First-principles data

Au4In6Rb (P-6m2, No. 187), crystal structure from r2SCAN
functional: PBEsol + Boltzmann transport with a constant mean free path
remark: the same calculation in r2SCAN missed its lab check
low-field Hall coefficient R_0 for H ∥ a at T = 295 K: 1.31 ×10⁻¹⁰ m³/C
ordinary weak-field Hall coefficient at 295 K with the field along the c axis (negative for electron-like carriers): 7.83 ×10⁻¹⁰ m³/C
ordinary ⟨R_H⟩ (295 K, B → 0, orientation average): 3.48 ×10⁻¹⁰ m³/C

tetragonal Si3V5, crystal structure from r2SCAN
functional: LAK + Boltzmann transport with a constant relaxation time
remark: the same calculation in r2SCAN missed its lab check on Hall coefficients for a constant mean free path; the mean Hall coefficient's sign depends on the scattering that is assumed
low-field Hall coefficient R_0 for H ∥ a at T = 295 K: 0.886 ×10⁻¹⁰ m³/C
ordinary weak-field Hall coefficient at 295 K with the field along the c axis (negative for electron-like carriers): -2.37 ×10⁻¹⁰ m³/C
ordinary ⟨R_H⟩ (295 K, B → 0, orientation average): -0.199 ×10⁻¹⁰ m³/C

SrNi3Ge2 (P63/mmc), r2SCAN structure
functional: r2SCAN + Boltzmann transport with a constant relaxation time
remark: this method missed its lab check on Hall coefficients for a constant mean free path; so anisotropic that a polycrystal's value can lie far from the mean
low-field Hall coefficient R_0 for H ∥ a at T = 295 K: 2.80 ×10⁻¹⁰ m³/C
ordinary weak-field Hall coefficient at 295 K with the field along the c axis (negative for electron-like carriers): 1.10 ×10⁻¹⁰ m³/C
ordinary ⟨R_H⟩ (295 K, B → 0, orientation average): 2.23 ×10⁻¹⁰ m³/C

L12 Pt3Zn, crystal structure from r2SCAN
functional: r2SCAN + Boltzmann transport with a constant relaxation time
remark: this method missed its lab check on Hall coefficients for a constant mean free path
low-field ordinary Hall constant at 295 K (positive if hole-like): 0.763 ×10⁻¹⁰ m³/C

Au2Ba (P6/mmm, No. 191)
functional: PBEsol + Boltzmann transport with electron-phonon scattering
remark: the same calculation in r2SCAN missed its lab check on Hall coefficients for a constant mean free path
low-field Hall coefficient R_0 for H ∥ a at T = 295 K: -7.08 ×10⁻¹⁰ m³/C
ordinary weak-field Hall coefficient at 295 K with the field along the c axis (negative for electron-like carriers): -6.71 ×10⁻¹⁰ m³/C
ordinary ⟨R_H⟩ (295 K, B → 0, orientation average): -6.96 ×10⁻¹⁰ m³/C
phonon-limited μ_H at 295 K (from directional averages): 38 cm² V⁻¹ s⁻¹

CaPdPb (P-62m), r2SCAN structure
functional: r2SCAN+SOC + Boltzmann transport with a constant relaxation time
remark: the same calculation in r2SCAN missed its lab check on Hall coefficients for a constant mean free path
low-field Hall coefficient R_0 for H ∥ a at T = 295 K: 5.60 ×10⁻¹⁰ m³/C
ordinary weak-field Hall coefficient at 295 K with the field along the c axis (negative for electron-like carriers): 11.4 ×10⁻¹⁰ m³/C
ordinary ⟨R_H⟩ (295 K, B → 0, orientation average): 7.52 ×10⁻¹⁰ m³/C

Hf5NiSn3 (P63/mcm, No. 193), crystal structure from r2SCAN
functional: r2SCAN + Boltzmann transport with a constant relaxation time
remark: this method missed its lab check on Hall coefficients for a constant mean free path; a component's sign depends on the scattering that is assumed; so anisotropic that a polycrystal's value can lie far from the mean
low-field Hall coefficient R_0 for H ∥ a at T = 295 K: -1.67 ×10⁻¹⁰ m³/C
ordinary weak-field Hall coefficient at 295 K with the field along the c axis (negative for electron-like carriers): -6.05 ×10⁻¹⁰ m³/C
ordinary ⟨R_H⟩ (295 K, B → 0, orientation average): -3.13 ×10⁻¹⁰ m³/C

Ba7Al13 (P-3m1), r2SCAN structure
functional: HSE06 + Boltzmann transport with a constant mean free path
remark: the same calculation in r2SCAN missed its lab check; a component's sign depends on the scattering that is assumed; so anisotropic that a polycrystal's value can lie far from the mean
low-field Hall coefficient R_0 for H ∥ a at T = 295 K: 6.64 ×10⁻¹⁰ m³/C
ordinary weak-field Hall coefficient at 295 K with the field along the c axis (negative for electron-like carriers): 2.49 ×10⁻¹⁰ m³/C
ordinary ⟨R_H⟩ (295 K, B → 0, orientation average): 5.25 ×10⁻¹⁰ m³/C

Au7Ge2K4 (R-3m, No. 166), crystal structure from r2SCAN
functional: HSE06 + Boltzmann transport with a constant mean free path
remark: the same calculation in r2SCAN missed its lab check
low-field Hall coefficient R_0 for H ∥ a at T = 295 K: -4.00 ×10⁻¹⁰ m³/C
ordinary weak-field Hall coefficient at 295 K with the field along the c axis (negative for electron-like carriers): -30.0 ×10⁻¹⁰ m³/C
ordinary ⟨R_H⟩ (295 K, B → 0, orientation average): -12.7 ×10⁻¹⁰ m³/C

Hg (R-3m, No. 166), crystal structure from r2SCAN
functional: LAK + Boltzmann transport with a constant relaxation time
remark: the same calculation in r2SCAN missed its lab check on Hall coefficients for a constant mean free path; the lattice has imaginary phonons at 295 K in one or more functionals
low-field Hall coefficient R_0 for H ∥ a at T = 295 K: -0.849 ×10⁻¹⁰ m³/C
ordinary weak-field Hall coefficient at 295 K with the field along the c axis (negative for electron-like carriers): -0.933 ×10⁻¹⁰ m³/C
ordinary ⟨R_H⟩ (295 K, B → 0, orientation average): -0.877 ×10⁻¹⁰ m³/C

CaNi2Si2 (I4/mmm, No. 139), crystal structure from r2SCAN
functional: LAK + Boltzmann transport with a constant relaxation time
remark: the same calculation in r2SCAN missed its lab check on Hall coefficients for a constant mean free path
low-field Hall coefficient R_0 for H ∥ a at T = 295 K: 1.10 ×10⁻¹⁰ m³/C
ordinary weak-field Hall coefficient at 295 K with the field along the c axis (negative for electron-like carriers): 0.509 ×10⁻¹⁰ m³/C
ordinary ⟨R_H⟩ (295 K, B → 0, orientation average): 0.900 ×10⁻¹⁰ m³/C

BiCu (Pmma, No. 51), r²SCAN meta-GGA geometry, axes labelled c, a, b from longest to shortest
functional: PBEsol + Boltzmann transport with a constant relaxation time
remark: the same calculation in r2SCAN missed its lab check on Hall coefficients for a constant mean free path; without dispersion, so weakly bound layers or chains may lie too far apart; so anisotropic that a polycrystal's value can lie far from the mean
low-field Hall coefficient R_0 for H ∥ a at T = 295 K: 2.64 ×10⁻¹⁰ m³/C
ordinary Hall coefficient for B ∥ b and ω_cτ ≪ 1 at 295 K (R_H < 0 for electrons): -7.68 ×10⁻¹⁰ m³/C
ordinary weak-field Hall coefficient at 295 K with the field along the c axis (negative for electron-like carriers): 1.08 ×10⁻¹⁰ m³/C
ordinary ⟨R_H⟩ (295 K, B → 0, orientation average): -1.32 ×10⁻¹⁰ m³/C

Br6Rb2Sb (Fm-3m, No. 225), crystal structure from r2SCAN
functional: PBEsol + Boltzmann transport with a constant relaxation time
remark: the same calculation in r2SCAN missed its lab check on Hall coefficients for a constant mean free path; without dispersion, so weakly bound layers or chains may lie too far apart
low-field ordinary Hall constant at 295 K (positive if hole-like): -9.68 ×10⁻¹⁰ m³/C

Ge3Hf5 (P63/mcm, No. 193), crystal structure from r2SCAN
functional: LAK + Boltzmann transport with a constant relaxation time
remark: the same calculation in r2SCAN missed its lab check on Hall coefficients for a constant mean free path
low-field Hall coefficient R_0 for H ∥ a at T = 295 K: -2.38 ×10⁻¹⁰ m³/C
ordinary weak-field Hall coefficient at 295 K with the field along the c axis (negative for electron-like carriers): 8.25 ×10⁻¹⁰ m³/C
ordinary ⟨R_H⟩ (295 K, B → 0, orientation average): 1.16 ×10⁻¹⁰ m³/C

Heusler GaNi2Sc, crystal structure from r2SCAN
functional: HSE06 + Boltzmann transport with a constant mean free path
remark: the same calculation in r2SCAN missed its lab check
low-field ordinary Hall constant at 295 K (positive if hole-like): 0.959 ×10⁻¹⁰ m³/C

epsilon1-Cu3Ge (Pmmn), r2SCAN structure, axes a < c < b
functional: LAK + Boltzmann transport with a constant mean free path
remark: the same calculation in r2SCAN missed its lab check
low-field Hall coefficient R_0 for H ∥ a at T = 295 K: 2.14 ×10⁻¹⁰ m³/C
ordinary Hall coefficient for B ∥ b and ω_cτ ≪ 1 at 295 K (R_H < 0 for electrons): 0.782 ×10⁻¹⁰ m³/C
ordinary weak-field Hall coefficient at 295 K with the field along the c axis (negative for electron-like carriers): 1.18 ×10⁻¹⁰ m³/C
ordinary ⟨R_H⟩ (295 K, B → 0, orientation average): 1.37 ×10⁻¹⁰ m³/C

RuTaTe4 (Pmn21, No. 31), r2SCAN-optimized geometry with lattice parameters a < b < c
functional: r2SCAN + Boltzmann transport with a constant mean free path
remark: this method missed its lab check; without dispersion, so weakly bound layers or chains may lie too far apart; a component's sign depends on the scattering that is assumed; so anisotropic that a polycrystal's value can lie far from the mean
low-field Hall coefficient R_0 for H ∥ a at T = 295 K: 46.2 ×10⁻¹⁰ m³/C
ordinary Hall coefficient for B ∥ b and ω_cτ ≪ 1 at 295 K (R_H < 0 for electrons): 10.1 ×10⁻¹⁰ m³/C
ordinary weak-field Hall coefficient at 295 K with the field along the c axis (negative for electron-like carriers): -1.62 ×10⁻¹⁰ m³/C
ordinary ⟨R_H⟩ (295 K, B → 0, orientation average): 18.3 ×10⁻¹⁰ m³/C

C15 LuRh2, crystal structure from r2SCAN
functional: PBEsol + Boltzmann transport with a constant relaxation time
remark: the same calculation in r2SCAN missed its lab check on Hall coefficients for a constant mean free path
low-field ordinary Hall constant at 295 K (positive if hole-like): 0.827 ×10⁻¹⁰ m³/C

IrLuSi (Pnma, No. 62), r²SCAN meta-GGA geometry, axes labelled c, a, b from longest to shortest
functional: HSE06 + Boltzmann transport with a constant relaxation time
remark: the same calculation in r2SCAN missed its lab check on Hall coefficients for a constant mean free path; the mean Hall coefficient's sign depends on the scattering that is assumed
low-field Hall coefficient R_0 for H ∥ a at T = 295 K: 10.3 ×10⁻¹⁰ m³/C
ordinary Hall coefficient for B ∥ b and ω_cτ ≪ 1 at 295 K (R_H < 0 for electrons): 8.80 ×10⁻¹⁰ m³/C
ordinary weak-field Hall coefficient at 295 K with the field along the c axis (negative for electron-like carriers): -5.00 ×10⁻¹⁰ m³/C
ordinary ⟨R_H⟩ (295 K, B → 0, orientation average): 4.71 ×10⁻¹⁰ m³/C

shandite-type Ni3S2Sn2 (R-3m, No. 166), crystal structure from r2SCAN
functional: r2SCAN+SOC + Boltzmann transport with a constant relaxation time
remark: the same calculation in r2SCAN missed its lab check on Hall coefficients for a constant mean free path
low-field Hall coefficient R_0 for H ∥ a at T = 295 K: -7.30 ×10⁻¹⁰ m³/C
ordinary weak-field Hall coefficient at 295 K with the field along the c axis (negative for electron-like carriers): -11.7 ×10⁻¹⁰ m³/C
ordinary ⟨R_H⟩ (295 K, B → 0, orientation average): -8.76 ×10⁻¹⁰ m³/C

LuCoC2 (Amm2), r2SCAN structure, axes a < b < c
functional: LAK + Boltzmann transport with a constant mean free path
remark: the same calculation in r2SCAN missed its lab check; a component's sign depends on the scattering that is assumed; so anisotropic that a polycrystal's value can lie far from the mean
low-field Hall coefficient R_0 for H ∥ a at T = 295 K: 9.12 ×10⁻¹⁰ m³/C
ordinary Hall coefficient for B ∥ b and ω_cτ ≪ 1 at 295 K (R_H < 0 for electrons): 1.14 ×10⁻¹⁰ m³/C
ordinary weak-field Hall coefficient at 295 K with the field along the c axis (negative for electron-like carriers): -5.95 ×10⁻¹⁰ m³/C
ordinary ⟨R_H⟩ (295 K, B → 0, orientation average): 1.44 ×10⁻¹⁰ m³/C

B2 IrLu, crystal structure from r2SCAN
functional: HSE06 + Boltzmann transport with a constant mean free path
remark: the same calculation in r2SCAN missed its lab check; the mean Hall coefficient's sign depends on the scattering that is assumed
low-field ordinary Hall constant at 295 K (positive if hole-like): 2.27 ×10⁻¹⁰ m³/C

Pt5SbSi (P4/mmm, No. 123), crystal structure from r2SCAN
functional: r2SCAN+SOC + Boltzmann transport with a constant mean free path
remark: the same calculation in r2SCAN missed its lab check
low-field Hall coefficient R_0 for H ∥ a at T = 295 K: -4.14 ×10⁻¹⁰ m³/C
ordinary weak-field Hall coefficient at 295 K with the field along the c axis (negative for electron-like carriers): 0.302 ×10⁻¹⁰ m³/C
ordinary ⟨R_H⟩ (295 K, B → 0, orientation average): -2.66 ×10⁻¹⁰ m³/C

Ga2LuNi (Cmcm, No. 63), structure optimized with r2SCAN, axes chosen so that b > c > a
functional: LAK + Boltzmann transport with a constant relaxation time
remark: the same calculation in r2SCAN missed its lab check on Hall coefficients for a constant mean free path
low-field Hall coefficient R_0 for H ∥ a at T = 295 K: 1.25 ×10⁻¹⁰ m³/C
ordinary Hall coefficient for B ∥ b and ω_cτ ≪ 1 at 295 K (R_H < 0 for electrons): 4.96 ×10⁻¹⁰ m³/C
ordinary weak-field Hall coefficient at 295 K with the field along the c axis (negative for electron-like carriers): 3.71 ×10⁻¹⁰ m³/C
ordinary ⟨R_H⟩ (295 K, B → 0, orientation average): 3.31 ×10⁻¹⁰ m³/C

YAuSi (P63/mmc), r2SCAN structure
functional: LAK + Boltzmann transport with a constant relaxation time
remark: the same calculation in r2SCAN missed its lab check on Hall coefficients for a constant mean free path; the mean Hall coefficient's sign depends on the scattering that is assumed
low-field Hall coefficient R_0 for H ∥ a at T = 295 K: 3.93 ×10⁻¹⁰ m³/C
ordinary weak-field Hall coefficient at 295 K with the field along the c axis (negative for electron-like carriers): 20.5 ×10⁻¹⁰ m³/C
ordinary ⟨R_H⟩ (295 K, B → 0, orientation average): 9.46 ×10⁻¹⁰ m³/C

ScNiSn (P-62m), r2SCAN structure
functional: HSE06 + Boltzmann transport with a constant mean free path
remark: the same calculation in r2SCAN missed its lab check; so anisotropic that a polycrystal's value can lie far from the mean
low-field Hall coefficient R_0 for H ∥ a at T = 295 K: 0.182 ×10⁻¹⁰ m³/C
ordinary weak-field Hall coefficient at 295 K with the field along the c axis (negative for electron-like carriers): 11.4 ×10⁻¹⁰ m³/C
ordinary ⟨R_H⟩ (295 K, B → 0, orientation average): 3.92 ×10⁻¹⁰ m³/C

LuPtIn (P-62m), r2SCAN structure
functional: r2SCAN + Boltzmann transport with a constant relaxation time
remark: this method missed its lab check on Hall coefficients for a constant mean free path; so anisotropic that a polycrystal's value can lie far from the mean
low-field Hall coefficient R_0 for H ∥ a at T = 295 K: 2.72 ×10⁻¹⁰ m³/C
ordinary weak-field Hall coefficient at 295 K with the field along the c axis (negative for electron-like carriers): 16.2 ×10⁻¹⁰ m³/C
ordinary ⟨R_H⟩ (295 K, B → 0, orientation average): 7.22 ×10⁻¹⁰ m³/C

BaPd (Cmcm, No. 63), structure optimized with r2SCAN, axes chosen so that b > c > a
functional: r2SCAN + Boltzmann transport with a constant mean free path
remark: this method missed its lab check; the mean Hall coefficient's sign depends on the scattering that is assumed; the bands' parts of the mean Hall coefficient nearly cancel, so unequal scattering could change even its sign; so anisotropic that a polycrystal's value can lie far from the mean
low-field Hall coefficient R_0 for H ∥ a at T = 295 K: 18.0 ×10⁻¹⁰ m³/C
ordinary Hall coefficient for B ∥ b and ω_cτ ≪ 1 at 295 K (R_H < 0 for electrons): 83.9 ×10⁻¹⁰ m³/C
ordinary weak-field Hall coefficient at 295 K with the field along the c axis (negative for electron-like carriers): -51.5 ×10⁻¹⁰ m³/C
ordinary ⟨R_H⟩ (295 K, B → 0, orientation average): 16.8 ×10⁻¹⁰ m³/C

PbSr (Cmcm, No. 63), r²SCAN meta-GGA geometry, axes labelled b, a, c from longest to shortest
functional: r2SCAN + Boltzmann transport with a constant mean free path
remark: this method missed its lab check; a component's sign depends on the scattering that is assumed; so anisotropic that a polycrystal's value can lie far from the mean
low-field Hall coefficient R_0 for H ∥ a at T = 295 K: -22.8 ×10⁻¹⁰ m³/C
ordinary Hall coefficient for B ∥ b and ω_cτ ≪ 1 at 295 K (R_H < 0 for electrons): 1.04 ×10⁻¹⁰ m³/C
ordinary weak-field Hall coefficient at 295 K with the field along the c axis (negative for electron-like carriers): -9.26 ×10⁻¹⁰ m³/C
ordinary ⟨R_H⟩ (295 K, B → 0, orientation average): -10.3 ×10⁻¹⁰ m³/C

BaSi2Zn2 (I4/mmm, No. 139), crystal structure from r2SCAN
functional: PBEsol + Boltzmann transport with a constant mean free path
remark: the same calculation in r2SCAN missed its lab check; a component's sign depends on the scattering that is assumed
low-field Hall coefficient R_0 for H ∥ a at T = 295 K: 8.12 ×10⁻¹⁰ m³/C
ordinary weak-field Hall coefficient at 295 K with the field along the c axis (negative for electron-like carriers): 1.46 ×10⁻¹⁰ m³/C
ordinary ⟨R_H⟩ (295 K, B → 0, orientation average): 5.90 ×10⁻¹⁰ m³/C

Ni2SnY2 (Immm, No. 71), r2SCAN-optimized geometry with lattice parameters a < b < c
functional: LAK + Boltzmann transport with a constant relaxation time
remark: the same calculation in r2SCAN missed its lab check on Hall coefficients for a constant mean free path; a component's sign depends on the scattering that is assumed
low-field Hall coefficient R_0 for H ∥ a at T = 295 K: -4.21 ×10⁻¹⁰ m³/C
ordinary Hall coefficient for B ∥ b and ω_cτ ≪ 1 at 295 K (R_H < 0 for electrons): -3.35 ×10⁻¹⁰ m³/C
ordinary weak-field Hall coefficient at 295 K with the field along the c axis (negative for electron-like carriers): -0.289 ×10⁻¹⁰ m³/C
ordinary ⟨R_H⟩ (295 K, B → 0, orientation average): -2.62 ×10⁻¹⁰ m³/C

CrB-type CaSi (Cmcm, No. 63), r²SCAN meta-GGA geometry, axes labelled b, a, c from longest to shortest
functional: PBEsol + Boltzmann transport with a constant mean free path
remark: the same calculation in r2SCAN missed its lab check; the mean Hall coefficient's sign depends on the scattering that is assumed; so anisotropic that a polycrystal's value can lie far from the mean
low-field Hall coefficient R_0 for H ∥ a at T = 295 K: -12.2 ×10⁻¹⁰ m³/C
ordinary Hall coefficient for B ∥ b and ω_cτ ≪ 1 at 295 K (R_H < 0 for electrons): 4.26 ×10⁻¹⁰ m³/C
ordinary weak-field Hall coefficient at 295 K with the field along the c axis (negative for electron-like carriers): -0.096 ×10⁻¹⁰ m³/C
ordinary ⟨R_H⟩ (295 K, B → 0, orientation average): -2.68 ×10⁻¹⁰ m³/C